Simulation summary

LDA run on CoB [Pnma], biaxial ε∥ = -0.8%, (001) plane finished: maximum first-shell B–neighbour separation r_max = 2.093 angstrom, out-of-plane strain normal to (001) = 0.691 %
PBEsol run on CrB4 [Immm], biaxial ε∥ = +1%, (010) plane finished: maximum first-shell B–neighbour separation r_max = 1.845 angstrom, out-of-plane strain normal to (010) = -0.311 %
r2SCAN run on In2BSb3 [Imm2], -1.2% uniaxial strain along [001] finished: maximum first-shell B–neighbour separation r_max = 2.461 angstrom, avg. transverse strain εT = 0.400 %
PBE run on Mn2AlB2 MAB phase, -1.6% [100] uniaxial strain finished: maximum first-shell B–neighbour separation r_max = 1.736 angstrom, avg. transverse strain εT = 0.630 %
PBEsol run on Ru3AuAlB7 [Pm], biaxial ε∥ = +2%, (001) plane finished: maximum first-shell B–neighbour separation r_max = 2.260 angstrom, out-of-plane strain normal to (001) = -2.587 %
PBE run on MoFeB8 [C2/m], -0.75% [010] uniaxial strain finished: maximum first-shell B–neighbour separation r_max = 2.032 angstrom, avg. transverse strain εT = 0.129 %
PBE run on In3BAs4 [Pm], +3% [010] uniaxial strain finished: maximum first-shell B–neighbour separation r_max = 2.419 angstrom, avg. transverse strain εT = -0.716 %
PBE+D3(BJ) run on AlB3N4 [Imm2], at 1 GPa finished: maximum first-shell B–neighbour separation r_max = 1.567 angstrom, ΔV/V = -3.131 %